Simulation summary

## CrGe2F6 (space group P-1, triclinic), isolated sheet, 2-layer
rVV10 results
conduction-band effective mass: 4.07 m_0